Relaxed structures from a DFT study of a Si vacancy near the interface of Si2N2O on Si(001)

They can include metastable forms and reference structures, such as a clean host or a free molecule. Learned potentials proposed many of the starting structures, and made any amorphous part.

A periodic cell (H8N50O25Si160), relaxed in r2SCAN:
243
Lattice="11.5491 0 0 0 11.5491 0 -0.0578 0.2343 28.0609" pbc="T T T"
O 7.349 7.449 0.108
N 11.341 0.236 0.155
N 3.507 3.352 0.347
Si 6.534 11.487 0.647
Si 9.504 3.91 0.715
Si 5.876 7.649 0.842
Si 1.394 0.351 0.883
Si 5.108 3.711 0.915
Si 1.398 7.797 0.89
Si 9.717 0.104 0.983
Si 10.504 7.809 0.998
Si 2.083 4.04 1.135
Si 1.919 9.826 2.049
Si 5.821 1.815 2.092
Si 9.643 5.87 2.088
Si 5.975 9.653 2.094
Si 5.586 5.725 2.179
Si 9.548 2.066 2.252
Si 9.782 9.68 2.257
Si 1.685 2.1 2.409
Si 1.948 6 2.361
Si 3.922 9.761 3.394
Si 3.822 1.92 3.484
Si 7.655 5.819 3.452
Si 7.641 1.986 3.581
Si 11.501 5.783 3.609
Si 7.806 9.621 3.57
Si 0.115 9.757 3.632
Si 3.846 5.927 3.708
Si 11.381 2.051 3.752
Si 3.858 0.055 4.897
Si 3.862 3.87 4.886
Si 7.693 3.927 4.903
Si 7.71 7.709 4.926
Si 0.016 7.771 4.94
Si 3.903 7.896 4.939
Si 7.728 11.587 4.915
Si -0.01 0.087 5.032
Si 11.505 3.952 5.07
Si 1.959 0.078 6.314
Si 5.793 0.071 6.267
Si 1.962 3.887 6.297
Si 5.776 3.902 6.274
Si 1.961 7.787 6.299
Si 5.81 7.803 6.334
Si 9.632 7.753 6.323
Si 9.603 0.056 6.357
Si 9.565 3.934 6.361
Si 1.991 5.82 7.638
Si 5.791 5.81 7.644
Si 1.963 1.992 7.692
Si 5.805 1.983 7.676
Si 9.611 1.996 7.713
Si 9.619 5.84 7.723
Si 1.942 9.708 7.68
Si 9.611 9.685 7.712
Si 5.807 9.751 7.685
Si 0.022 1.99 9.04
Si 0.059 5.788 9.004
Si 3.896 5.797 9.027
Si 0.024 9.697 9.045
Si 3.879 9.739 9.044
Si 3.88 1.994 9.061
Si 7.707 1.987 9.106
Si 7.681 5.804 9.073
Si 7.697 9.748 9.093
Si 0.058 7.72 10.326
Si 3.925 7.758 10.304
Si 7.621 7.77 10.35
Si 0.064 3.889 10.438
Si 0.029 11.633 10.422
Si 3.849 0.104 10.474
Si 7.745 0.103 10.536
Si 3.903 3.897 10.455
Si 7.739 3.887 10.515
Si 9.6 7.686 11.548
Si 2.035 7.741 11.632
Si 1.981 3.88 11.837
Si 5.743 7.784 11.787
Si 1.901 0.117 11.862
Si 5.768 0.141 11.855
Si 9.729 3.829 11.866
Si 5.794 3.909 11.885
Si 9.739 11.614 11.884
Si 9.625 5.872 13.02
Si 9.665 9.512 12.969
Si 1.915 9.615 13.028
Si 2.006 5.887 13.069
Si 5.681 9.733 13.129
Si 5.767 5.878 13.197
Si 2.003 2.026 13.344
Si 5.832 2.018 13.341
Si 9.871 1.941 13.388
Si 0.021 6.368 14.219
Si 0.018 8.885 14.208
Si 7.721 9.556 14.251
Si 7.75 5.816 14.476
Si 3.714 9.799 14.508
Si 7.867 1.925 14.606
Si 3.84 5.902 14.594
Si 3.893 2.04 14.791
Si 0.263 2.266 14.964
Si 7.924 11.353 15.676
Si 0.047 4.572 15.787
Si 7.673 7.773 15.765
Si 7.869 3.926 15.899
Si 3.717 7.918 15.867
Si 3.807 4.075 16.138
Si 3.862 11.57 16.135
Si 0.054 9.338 16.452
Si 6.001 10.679 16.888
Si 9.575 8.363 17.038
Si 5.694 8.175 17.081
N 11.333 10.979 17.14
Si 5.926 3.681 17.196
Si 0.953 0.75 17.303
Si 9.765 4.517 17.278
Si 1.771 4.822 17.338
Si 1.874 8.086 17.404
Si 9.569 11.098 17.398
N 2.658 11.679 17.499
O 9.36 1.052 18.072
N 1.625 6.424 18.073
N 6.123 2.161 18.18
H 10.152 3.414 18.193
N 9.007 9.635 18.209
O 5.33 7.241 18.428
O 1.343 3.775 18.533
Si 9.765 6.607 18.486
N 6.285 4.663 18.634
Si 6.191 0.472 18.704
N 8.229 7.156 19.081
Si 3.275 0.267 19.219
Si 1.34 2.33 19.294
Si 5.447 5.935 19.408
Si 8.816 1.484 19.532
Si 6.56 3.208 19.483
Si 8.243 8.831 19.549
Si 1.645 9.313 19.503
N 4.844 11.231 19.546
N 3.052 1.978 19.59
Si 1.071 6.546 19.743
N 10.958 6.963 19.732
H 7.845 6.605 19.842
N 7.493 0.465 19.885
N 4.022 5.09 19.907
O 0.051 9.533 19.862
N 8.153 3.019 20.013
O 6.762 9.362 19.968
N 2.34 10.732 20.241
Si 3.903 3.277 20.42
N 2.075 7.878 20.385
O 10.046 1.189 20.534
O 5.475 2.916 20.673
Si 10.809 8.38 20.715
Si 5.458 10.027 20.724
O 6.191 6.434 20.829
N 0.64 2.578 20.924
N 1.314 5.339 20.855
N 9.197 8.763 20.987
Si 3.001 5.408 21.234
N 4.692 8.588 21.411
Si 7.468 0.304 21.604
Si 10.736 2.127 21.664
Si 8.303 3.253 21.734
N 2.997 3.758 21.761
Si 1.282 3.909 21.785
Si 3.054 8.1 21.788
O 9.898 3.533 21.889
Si 2.346 10.853 21.988
N 5.999 11.11 21.97
Si 5.875 7.446 22.095
H 7.458 4.365 22.156
O -0.04 8.263 22.176
O 3.578 0.222 22.42
N 8.687 10.958 22.365
N 7.971 1.739 22.523
N 3.079 6.545 22.505
Si 8.654 9.275 22.519
O 1.043 11.502 22.665
N 7.134 8.459 22.76
N 2.527 9.354 22.807
Si 5.035 0.332 23.121
N 10.705 1.427 23.255
N 5.136 2.03 23.336
Si 9.092 0.7 23.437
H 6.041 2.475 23.403
N 0.79 4.246 23.451
N 5.382 6.382 23.47
H 6.737 8.783 23.643
Si 11.098 8.093 23.734
Si 0.798 1.055 23.846
N 2.197 2.083 23.95
O 7.956 6.05 23.855
N 10.545 6.511 23.928
N 9.711 9.112 23.945
Si 3.781 5.958 23.992
Si 3.873 2.603 24.274
N 3.474 4.295 24.38
Si 11.33 5.123 24.443
Si 2.211 9.417 24.493
Si 1.883 3.636 24.643
Si 6.535 5.96 24.603
N 5.264 11.374 24.737
Si 9.219 5.951 24.815
N 0.928 8.249 24.771
H 1.843 10.763 24.818
N 8.487 11.547 24.931
N 9.887 4.367 25.024
H 5.131 10.418 25.041
O 6.551 4.457 25.214
Si 9.187 10.023 25.309
O 0.554 0.665 25.411
N 3.219 6.761 25.416
O 3.48 9.282 25.578
O 6.44 7.095 25.775
N 0.65 5.597 25.899
Si 1.524 7.029 25.856
Si 5.397 0.965 26.023
N 4.132 2.102 25.955
N 6.854 1.943 26.124
O 8.058 9.188 26.14
O 8.924 6.691 26.235
N 9.795 1.734 26.311
N 1.628 3.267 26.321
O 10.4 10.482 26.299
Si 8.253 0.982 26.378
Si 9.769 3.431 26.441
Si 10.98 0.47 26.53
Si 6.874 3.611 26.588
Si 7.697 7.691 26.612
Si 3.568 7.989 26.588
Si 2.946 2.459 27.13
Si 0.797 4.452 27.251
N 8.372 3.867 27.36
N 2.007 7.76 27.355
O 5.469 11.627 27.404
O 5.791 4.239 27.572
N 10.795 3.981 27.692
O 4.73 8.101 27.679
H 10.027 8.181 27.652
O 2.411 1.036 27.772
N 8.146 0.298 28.012

A periodic cell (H8N50O25Si160, charge -1, net moment 1 μB), relaxed in r2SCAN:
243
Lattice="11.5491 0 0 0 11.5491 0 -0.0578 0.2343 28.0609" pbc="T T T"
O 7.311 7.462 0.095
N 11.323 0.236 0.157
N 3.488 3.347 0.349
Si 6.517 11.492 0.647
Si 9.478 3.909 0.722
Si 5.846 7.647 0.845
Si 1.381 0.346 0.882
Si 5.088 3.709 0.92
Si 1.375 7.786 0.906
Si 9.694 0.104 0.977
Si 10.485 7.804 0.998
Si 2.066 4.035 1.139
Si 1.912 9.824 2.042
Si 5.813 1.816 2.097
Si 9.632 5.866 2.091
Si 5.96 9.655 2.089
Si 5.576 5.722 2.183
Si 9.768 9.681 2.248
Si 9.534 2.062 2.253
Si 1.681 2.093 2.412
Si 1.942 5.992 2.369
Si 3.915 9.765 3.395
Si 3.821 1.921 3.494
Si 7.648 5.817 3.453
Si 7.633 1.987 3.587
Si 11.495 5.777 3.607
Si 7.795 9.624 3.562
Si 0.108 9.757 3.619
Si 11.375 2.044 3.747
Si 3.843 5.925 3.715
Si 3.864 0.055 4.905
Si 3.87 3.872 4.9
Si 7.696 3.928 4.906
Si 7.714 7.713 4.916
Si 0.023 7.773 4.924
Si 3.908 7.899 4.938
Si 7.729 11.585 4.915
Si -0.004 0.082 5.025
Si 11.511 3.945 5.062
Si 1.962 0.076 6.316
Si 5.803 0.07 6.278
Si 1.963 3.885 6.298
Si 5.791 3.911 6.291
Si 1.965 7.789 6.291
Si 5.823 7.808 6.328
Si 9.644 7.758 6.302
Si 9.614 11.6 6.348
Si 9.575 3.93 6.353
Si 1.999 5.825 7.63
Si 1.971 1.989 7.693
Si 5.828 1.986 7.686
Si 9.633 1.991 7.7
Si 5.821 5.83 7.654
Si 9.646 5.847 7.692
Si 1.953 9.704 7.679
Si 5.831 9.743 7.691
Si 9.633 9.681 7.701
Si 0.032 1.986 9.046
Si 0.066 5.8 8.994
Si 3.909 5.812 9.01
Si 0.037 9.692 9.046
Si 3.897 9.73 9.038
Si 3.892 1.996 9.057
Si 7.749 1.986 9.104
Si 7.739 5.829 9.063
Si 7.733 9.738 9.092
Si 0.07 7.718 10.338
Si 3.928 7.755 10.309
Si 0.074 3.904 10.423
Si 3.927 3.917 10.431
Si 7.71 7.775 10.377
Si 0.047 11.624 10.426
Si 3.875 0.095 10.458
Si 7.798 0.091 10.526
Si 7.807 3.908 10.482
Si 2.031 7.755 11.647
Si 5.789 7.745 11.733
Si 9.671 7.724 11.651
Si 1.931 0.099 11.845
Si 5.813 0.124 11.812
Si 1.995 3.927 11.801
Si 5.858 3.913 11.807
Si 9.765 3.859 11.886
Si 9.773 11.589 11.913
Si 5.742 9.685 13.042
Si 5.831 5.842 13.147
Si 2.009 5.909 13.093
Si 9.696 5.89 13.101
Si 9.762 9.535 13.127
Si 1.873 9.611 13.057
Si 5.919 2.036 13.245
Si 2.04 2.055 13.244
Si 9.915 1.94 13.365
Si 7.721 9.505 14.253
Si 0.085 6.422 14.365
Si 3.784 9.732 14.364
Si 7.767 5.805 14.492
Si 3.911 5.856 14.522
Si 0.092 8.943 14.542
Si 7.902 1.91 14.587
Si 3.978 2.062 14.617
Si 0.326 2.203 14.88
Si 7.831 11.325 15.648
Si 0.068 4.479 15.76
Si 7.673 7.748 15.809
Si 3.788 7.855 15.755
Si 3.832 11.579 15.831
Si 7.876 3.899 15.903
Si 3.843 4.028 16.067
Si 1.546 0.434 16.701
Si 0.101 10.053 16.682
Si 5.896 10.713 16.857
Si 1.782 7.705 17.009
Si 9.63 8.374 16.955
Si 5.675 8.187 17.064
Si 5.92 3.693 17.203
Si 9.794 4.481 17.259
Si 1.794 4.663 17.301
Si 9.468 10.967 17.344
N 1.255 9.165 17.845
O 9.355 0.95 18.036
N 1.658 6.27 18.037
N 6.068 2.2 18.23
H 10.166 3.388 18.192
N 8.919 9.544 18.222
N 1.783 0.845 18.413
Si 9.75 6.618 18.41
O 5.301 7.275 18.431
O 1.395 3.599 18.489
N 6.292 4.697 18.629
Si 6.112 0.5 18.694
N 8.214 7.066 19.095
Si 1.628 2.29 19.389
Si 5.483 5.986 19.417
Si 3.185 0.37 19.51
Si 8.827 1.435 19.479
Si 6.61 3.253 19.485
Si 8.17 8.746 19.547
N 4.755 11.239 19.545
Si 1.405 9.444 19.562
Si 1.056 6.569 19.668
N 10.953 7.018 19.661
N 7.45 0.473 19.856
N 3.278 2.064 19.899
N 8.214 3.003 19.95
H 7.972 6.509 19.908
N 4.078 5.137 19.977
O 6.706 9.352 19.964
O 11.433 9.665 20.101
N 2.016 7.961 20.268
N 2.319 10.686 20.398
O 10.067 1.162 20.491
Si 4.059 3.397 20.618
Si 5.406 10.034 20.707
O 5.649 3.085 20.805
N 1.303 5.341 20.784
O 6.206 6.504 20.844
Si 10.72 8.347 20.751
N 0.732 2.535 20.93
N 9.089 8.651 21.027
Si 2.97 5.473 21.221
N 4.63 8.616 21.413
Si 7.44 0.318 21.568
Si 10.787 2.09 21.608
Si 8.369 3.252 21.669
Si 2.978 8.148 21.737
O 9.972 3.51 21.815
Si 1.29 3.933 21.778
N 3.011 3.875 21.849
N 5.956 11.144 21.943
H 7.598 4.414 22.096
Si 5.819 7.486 22.104
Si 2.304 10.814 22.103
O 11.461 8.159 22.189
N 8.652 10.956 22.336
N 7.976 1.755 22.477
N 3.002 6.607 22.483
Si 8.585 9.272 22.525
O 3.535 11.729 22.54
N 7.044 8.515 22.804
O 1.004 11.478 22.755
N 2.461 9.309 22.868
Si 5.023 0.336 23.138
N 10.69 1.436 23.23
N 5.094 2.042 23.332
H 5.987 2.516 23.326
Si 9.078 0.707 23.397
N 0.762 4.276 23.442
N 5.318 6.393 23.456
H 6.6 8.931 23.623
Si 11.041 8.074 23.747
O 7.899 6.065 23.849
Si 0.765 1.087 23.866
N 9.671 9.115 23.936
N 2.162 2.12 23.951
Si 3.714 5.991 23.966
N 10.482 6.5 23.954
Si 3.836 2.627 24.277
N 3.445 4.327 24.415
Si 11.277 5.113 24.441
Si 2.144 9.388 24.545
Si 6.475 5.982 24.594
Si 1.849 3.673 24.654
Si 9.154 5.935 24.818
N 0.849 8.235 24.812
N 5.283 11.379 24.75
H 1.754 10.725 24.874
N 8.472 11.562 24.907
N 9.832 4.352 25.022
H 5.094 10.434 25.063
O 6.515 4.484 25.223
Si 9.162 10.036 25.295
O 0.536 0.705 25.433
N 3.161 6.786 25.399
O 3.425 9.298 25.628
O 6.385 7.128 25.759
N 0.615 5.57 25.896
Si 1.471 7.014 25.868
Si 5.381 0.981 26.025
N 4.106 2.107 25.95
N 6.834 1.959 26.117
O 8.039 9.2 26.139
O 8.858 6.677 26.237
N 9.769 1.737 26.318
N 1.604 3.264 26.329
O 10.378 10.495 26.285
Si 8.229 0.986 26.361
Si 9.734 3.43 26.447
Si 10.955 0.479 26.534
Si 6.848 3.626 26.587
Si 7.65 7.705 26.597
Si 3.521 7.98 26.601
Si 2.924 2.458 27.13
Si 0.769 4.441 27.259
N 8.341 3.871 27.37
N 1.967 7.728 27.37
O 5.442 11.651 27.411
O 5.763 4.244 27.575
H 10.019 8.159 27.644
N 10.765 3.977 27.695
O 4.682 8.079 27.696
O 2.396 1.032 27.77
N 8.124 0.299 28.001

A periodic cell (H8N50O25Si160, charge -1, net moment 1 μB), relaxed in r2SCAN:
243
Lattice="11.5491 0 0 0 11.5491 0 -0.0578 0.2343 28.0609" pbc="T T T"
O 7.355 7.459 0.102
N 11.321 0.23 0.169
N 3.497 3.325 0.356
Si 9.489 3.912 0.719
Si 6.534 11.479 0.673
Si 1.376 0.325 0.894
Si 5.097 3.692 0.921
Si 5.895 7.618 0.873
Si 1.359 7.755 0.917
Si 9.695 0.096 0.983
Si 10.472 7.802 1
Si 2.071 4.017 1.137
Si 1.894 9.802 2.038
Si 5.812 1.804 2.102
Si 9.617 5.864 2.089
Si 5.961 9.639 2.096
Si 9.523 2.062 2.244
Si 5.583 5.7 2.194
Si 9.754 9.676 2.252
Si 1.665 2.081 2.408
Si 1.918 5.969 2.374
Si 3.895 9.758 3.375
Si 3.801 1.915 3.477
Si 7.639 5.808 3.458
Si 7.624 1.989 3.583
Si 11.47 5.77 3.608
Si 7.784 9.622 3.568
Si 0.09 9.749 3.618
Si 11.355 2.042 3.739
Si 3.825 5.923 3.699
Si 3.825 0.05 4.882
Si 3.829 3.869 4.871
Si 7.666 3.924 4.903
Si 7.679 7.711 4.91
Si 11.529 7.768 4.919
Si 3.863 7.901 4.912
Si 7.698 11.588 4.908
Si 11.51 0.079 5.014
Si 11.471 3.939 5.055
Si 1.925 0.081 6.297
Si 5.756 0.077 6.251
Si 1.926 3.89 6.275
Si 5.736 3.913 6.254
Si 9.536 3.927 6.343
Si 1.922 7.794 6.271
Si 5.767 7.82 6.294
Si 9.598 7.754 6.297
Si 9.575 11.601 6.336
Si 5.757 1.997 7.649
Si 1.936 5.832 7.602
Si 5.732 5.84 7.595
Si 1.923 1.999 7.669
Si 9.578 1.991 7.684
Si 9.577 5.841 7.68
Si 1.897 9.71 7.656
Si 9.572 9.683 7.685
Si 5.762 9.752 7.658
Si -0.02 2.002 9.013
Si 3.833 2.016 9.039
Si 0.003 5.804 8.966
Si 3.839 5.824 8.976
Si 7.625 5.826 8.995
Si 3.832 9.747 9.016
Si 11.526 9.701 9.02
Si 7.666 2.001 9.052
Si 7.653 9.748 9.056
Si -0.006 7.725 10.302
Si 3.855 7.766 10.275
Si 7.602 7.762 10.302
Si -0.021 0.093 10.385
Si 3.795 0.115 10.437
Si -0.005 3.916 10.395
Si 3.831 3.943 10.407
Si 7.671 3.926 10.418
Si 7.686 0.116 10.467
Si 9.554 7.72 11.558
Si 1.959 7.752 11.61
Si 5.714 7.74 11.698
Si 1.85 0.143 11.821
Si 5.724 0.138 11.798
Si 9.659 0.122 11.807
Si 1.908 3.923 11.788
Si 5.744 3.909 11.797
Si 9.621 3.919 11.773
Si 9.614 9.591 12.927
Si 9.629 5.916 13.045
Si 1.831 9.635 12.985
Si 5.681 9.679 13.002
Si 5.781 5.849 13.127
Si 1.928 5.913 13.069
Si 9.731 2.046 13.224
Si 5.712 2.035 13.265
Si 1.828 2.071 13.262
Si 7.666 9.576 14.211
Si 0.001 6.475 14.321
Si 11.48 9.055 14.26
Si 3.733 9.659 14.329
Si 7.748 2.004 14.505
Si 3.856 5.789 14.481
Si 7.733 5.876 14.476
Si 3.743 1.989 14.685
Si 0.003 2.235 14.771
Si 7.567 11.437 15.57
Si 0.027 4.515 15.702
Si 3.857 7.771 15.707
Si 7.779 7.845 15.789
Si 7.838 3.965 15.88
Si 3.663 11.425 15.875
Si 3.796 3.995 16.073
Si 11.2 10.347 16.203
Si 5.75 10.707 16.861
Si 5.737 8.18 17.043
Si 9.774 8.566 17.015
Si 1.994 7.817 17.146
Si 5.907 3.692 17.196
Si 9.787 4.577 17.216
Si 9.209 11.154 17.183
Si 1.771 4.659 17.293
Si 1.728 10.938 17.281
O 9.308 1.072 17.964
N 1.734 6.294 18.082
N 2.069 9.351 18.078
N 6.091 2.198 18.227
H 10.139 3.538 18.214
N 8.943 9.72 18.186
O 1.418 3.475 18.413
Si 9.862 6.712 18.382
O 5.353 7.273 18.419
N 1.854 0.592 18.577
N 6.302 4.697 18.623
Si 6.123 0.496 18.699
N 8.306 7.208 18.989
Si 1.67 2.176 19.343
Si 5.502 5.984 19.418
Si 8.838 1.465 19.455
Si 6.633 3.256 19.48
Si 8.247 8.861 19.516
N 4.829 11.219 19.609
Si 3.269 0.322 19.676
Si 1.123 6.537 19.72
H 7.96 6.601 19.725
N 11.032 7.023 19.684
Si 1.683 9.407 19.74
N 7.483 0.477 19.844
N 3.324 2.045 19.876
N 8.236 3.019 19.949
N 4.111 5.138 20.011
O 6.767 9.359 19.999
O 0.086 9.62 20.011
O 10.097 1.155 20.433
N 2.102 7.875 20.416
Si 4.093 3.386 20.611
N 2.515 10.62 20.635
Si 10.835 8.389 20.735
O 5.68 3.07 20.805
N 1.345 5.276 20.796
O 6.287 6.49 20.818
Si 5.463 10.012 20.763
N 0.791 2.461 20.906
N 9.207 8.745 20.97
Si 3.002 5.442 21.266
N 4.706 8.577 21.468
Si 7.482 0.324 21.563
Si 10.83 2.053 21.57
Si 8.421 3.256 21.663
O 10.032 3.483 21.78
Si 1.343 3.856 21.77
N 3.063 3.829 21.865
Si 3.068 8.098 21.863
N 6.011 11.138 21.985
H 7.672 4.422 22.113
Si 5.91 7.447 22.106
O -0.026 8.222 22.205
Si 2.421 10.766 22.306
N 8.696 10.963 22.33
N 8.025 1.759 22.468
Si 8.669 9.279 22.497
N 3.036 6.543 22.555
N 7.155 8.467 22.777
O 3.604 11.72 22.76
O 1.065 11.398 22.864
N 2.59 9.248 23.026
Si 5.134 0.32 23.226
N 10.739 1.408 23.198
Si 9.12 0.707 23.392
N 5.167 2.028 23.395
H 6.037 2.541 23.4
N 0.797 4.23 23.425
N 5.38 6.367 23.463
H 6.764 8.805 23.657
Si 11.094 8.077 23.76
Si 0.794 1.076 23.886
O 7.949 6.048 23.861
N 10.535 6.493 23.93
N 9.722 9.12 23.933
N 2.187 2.109 23.962
Si 3.778 5.952 24.011
Si 3.861 2.592 24.299
N 3.484 4.296 24.45
Si 11.315 5.087 24.404
Si 6.528 5.958 24.606
Si 1.875 3.663 24.672
Si 2.184 9.361 24.676
Si 9.212 5.94 24.818
N 5.413 11.343 24.821
N 0.869 8.213 24.87
N 8.513 11.568 24.901
N 9.869 4.348 25.01
H 1.769 10.695 24.988
H 5.219 10.398 25.126
O 6.545 4.459 25.224
Si 9.192 10.036 25.289
N 3.213 6.775 25.423
O 0.545 0.715 25.45
O 6.436 7.102 25.772
O 3.444 9.293 25.771
N 0.679 5.512 25.854
Si 1.511 6.969 25.879
N 4.115 2.059 25.97
Si 5.409 0.963 26.072
N 6.85 1.95 26.149
O 8.062 9.193 26.12
O 8.922 6.69 26.233
N 9.78 1.741 26.329
N 1.621 3.221 26.341
O 10.397 10.492 26.294
Si 8.247 0.979 26.366
Si 9.752 3.436 26.443
Si 10.964 0.48 26.547
Si 6.866 3.619 26.599
Si 7.698 7.699 26.604
Si 3.546 7.93 26.668
Si 2.934 2.42 27.147
Si 0.792 4.411 27.254
N 8.36 3.889 27.362
N 1.983 7.647 27.404
O 5.438 11.646 27.461
O 5.772 4.237 27.576
H 10.015 8.175 27.648
N 10.778 3.991 27.691
O 4.715 8.008 27.743
O 2.404 0.998 27.791
N 8.134 0.282 28.001

A periodic cell (H8N50O25Si160, charge -1, net moment 1 μB), relaxed in r2SCAN:
243
Lattice="11.5491 0 0 0 11.5491 0 -0.0578 0.2343 28.0609" pbc="T T T"
N 11.336 0.234 0.147
O 7.312 7.458 0.09
N 3.498 3.362 0.342
Si 6.521 11.497 0.643
Si 9.497 3.903 0.717
Si 5.839 7.665 0.819
Si 1.391 0.361 0.875
Si 5.097 3.714 0.924
Si 1.395 7.805 0.875
Si 9.707 0.102 0.974
Si 10.497 7.804 0.991
Si 2.074 4.043 1.134
Si 1.916 9.832 2.043
Si 5.813 1.82 2.105
Si 9.637 5.865 2.09
Si 5.961 9.659 2.088
Si 5.569 5.737 2.173
Si 9.774 9.677 2.249
Si 9.54 2.06 2.258
Si 1.684 2.103 2.413
Si 1.945 6.006 2.356
Si 3.914 9.763 3.401
Si 3.819 1.921 3.505
Si 7.644 5.819 3.453
Si 7.635 1.985 3.597
Si 11.499 5.782 3.609
Si 7.796 9.619 3.567
Si 0.109 9.755 3.625
Si 3.838 5.927 3.716
Si 11.378 2.046 3.756
Si 3.855 0.05 4.914
Si 3.863 3.875 4.913
Si 7.685 3.93 4.921
Si 7.707 7.709 4.931
Si 0.016 7.771 4.939
Si 7.722 11.58 4.927
Si 11.537 0.079 5.034
Si 3.9 7.895 4.95
Si 11.504 3.95 5.074
Si 1.952 0.067 6.328
Si 5.792 0.06 6.292
Si 1.954 3.882 6.317
Si 5.776 3.908 6.316
Si 1.956 7.783 6.309
Si 5.81 7.802 6.349
Si 9.635 7.75 6.326
Si 9.567 3.932 6.375
Si 9.605 11.593 6.364
Si 1.954 1.978 7.708
Si 5.804 1.97 7.707
Si 9.618 1.983 7.721
Si 1.985 5.82 7.655
Si 5.798 5.828 7.689
Si 9.629 5.842 7.735
Si 1.938 9.698 7.7
Si 5.811 9.738 7.718
Si 9.62 9.675 7.726
Si 0.06 5.792 9.034
Si 0.02 1.966 9.07
Si 3.863 1.971 9.086
Si 7.725 1.967 9.122
Si 3.882 5.809 9.055
Si 7.711 5.827 9.11
Si 0.025 9.682 9.075
Si 3.873 9.722 9.07
Si 7.715 9.732 9.12
Si 0.065 7.715 10.379
Si 3.889 7.758 10.361
Si 7.681 7.783 10.429
Si 0.067 3.878 10.452
Si 3.893 3.891 10.457
Si 7.768 3.881 10.506
Si 0.033 11.607 10.466
Si 3.829 11.626 10.509
Si 7.775 11.628 10.563
Si 9.661 7.723 11.682
Si 2.004 7.773 11.732
Si 5.779 0.114 11.845
Si 5.814 3.882 11.842
Si 5.746 7.764 11.789
Si 9.739 3.828 11.886
Si 1.979 3.881 11.855
Si 1.888 11.592 11.931
Si 9.758 11.562 11.952
Si 1.977 5.88 13.118
Si 9.66 5.854 13.083
Si 5.656 9.711 13.119
Si 5.788 5.826 13.157
Si 9.745 9.513 13.185
Si 1.769 9.581 13.22
Si 2.025 2.002 13.328
Si 5.868 2.005 13.3
Si 9.895 1.926 13.386
Si 7.676 9.484 14.247
Si 0.026 6.375 14.352
Si 3.881 5.845 14.547
Si 7.741 5.764 14.469
Si 3.708 9.791 14.506
Si 7.883 1.893 14.594
Si 3.948 2.019 14.739
Si 11.493 8.914 14.81
Si 0.291 2.239 14.938
Si 7.889 11.306 15.632
Si 0.06 4.488 15.773
Si 7.628 7.697 15.771
Si 3.768 7.852 15.776
Si 7.885 3.882 15.9
Si 3.842 4.031 16.108
Si 4.01 11.586 16.115
Si 9.614 8.325 16.84
Si 0.188 10.327 16.785
Si 6.045 10.632 16.893
Si 1.724 7.801 16.957
Si 5.682 8.141 17.063
Si 5.943 3.65 17.195
Si 1.236 0.842 17.266
Si 9.798 4.465 17.269
Si 1.796 4.73 17.301
Si 9.477 10.931 17.339
N 2.947 0.343 17.51
N 1.221 9.239 17.823
N 1.631 6.357 17.971
O 9.394 0.909 18.056
N 6.128 2.134 18.194
H 10.154 3.367 18.205
N 8.943 9.495 18.173
Si 9.792 6.618 18.369
O 5.337 7.235 18.426
O 1.409 3.778 18.572
N 6.303 4.642 18.63
Si 6.225 0.442 18.7
N 8.252 7.047 19.056
Si 3.363 0.334 19.232
Si 1.419 2.337 19.327
Si 5.49 5.937 19.399
Si 8.863 1.424 19.495
Si 6.586 3.189 19.48
Si 8.207 8.716 19.523
Si 1.423 9.492 19.516
Si 1.087 6.624 19.628
N 10.984 7.065 19.609
N 4.887 11.228 19.576
N 3.116 2.015 19.683
H 8 6.464 19.846
N 7.526 0.43 19.88
N 4.053 5.116 19.896
N 8.185 2.97 19.981
O 6.755 9.316 19.964
O 11.475 9.699 20.13
N 2.062 8.014 20.207
N 2.298 10.84 20.188
O 10.09 1.189 20.521
Si 3.943 3.331 20.454
O 5.518 2.965 20.704
Si 10.751 8.362 20.728
Si 5.483 10.026 20.724
N 1.315 5.427 20.783
O 6.206 6.456 20.828
N 0.656 2.627 20.925
N 9.122 8.652 21.002
Si 2.998 5.465 21.181
N 4.677 8.613 21.397
Si 7.492 0.292 21.59
Si 10.759 2.14 21.651
Si 8.32 3.232 21.695
Si 1.267 3.998 21.744
Si 3.017 8.164 21.678
N 2.983 3.84 21.753
O 9.908 3.538 21.874
Si 2.328 10.912 21.936
N 6.024 11.108 21.981
H 7.472 4.349 22.101
Si 5.851 7.463 22.082
O 11.481 8.126 22.16
N 8.716 10.943 22.343
O 3.591 0.218 22.407
N 3.057 6.619 22.436
N 7.986 1.729 22.507
Si 8.623 9.258 22.51
O 1.046 11.569 22.639
N 2.454 9.385 22.721
N 7.091 8.48 22.782
Si 5.044 0.344 23.109
N 10.706 1.45 23.255
N 5.13 2.046 23.326
H 6.028 2.51 23.343
Si 9.106 0.694 23.418
N 0.786 4.306 23.433
N 5.351 6.39 23.446
H 6.659 8.86 23.625
Si 11.068 8.062 23.718
Si 0.798 1.088 23.841
O 7.923 6.03 23.848
N 2.196 2.116 23.939
Si 3.743 5.999 23.938
N 9.703 9.102 23.927
N 10.498 6.499 23.955
Si 3.87 2.633 24.26
N 3.469 4.33 24.353
Si 2.174 9.414 24.418
Si 11.304 5.126 24.454
Si 1.881 3.672 24.615
Si 6.496 5.966 24.589
N 0.911 8.237 24.731
N 5.249 11.392 24.733
Si 9.176 5.923 24.821
H 1.784 10.746 24.768
N 8.487 11.54 24.913
N 9.869 4.347 25.027
H 5.079 10.441 25.036
O 6.52 4.471 25.226
Si 9.19 10.017 25.289
O 0.562 0.687 25.409
N 3.189 6.774 25.384
O 3.455 9.29 25.503
O 6.407 7.118 25.748
Si 1.501 7.04 25.84
N 4.129 2.132 25.943
N 0.616 5.616 25.912
Si 5.388 0.985 26.012
N 6.852 1.948 26.108
O 8.069 9.181 26.133
O 8.872 6.657 26.242
N 9.788 1.722 26.306
N 1.627 3.3 26.299
O 10.41 10.479 26.274
Si 8.245 0.974 26.361
Si 9.761 3.416 26.445
Si 10.981 0.467 26.518
Si 3.546 8.016 26.543
Si 6.867 3.613 26.587
Si 7.668 7.692 26.596
Si 2.937 2.482 27.114
Si 0.784 4.461 27.248
N 1.992 7.79 27.328
N 8.365 3.855 27.363
O 5.451 11.654 27.4
O 5.793 4.23 27.586
O 4.705 8.134 27.643
H 10.015 8.162 27.643
N 10.79 3.965 27.694
O 2.396 1.06 27.756
N 8.134 0.297 28.002
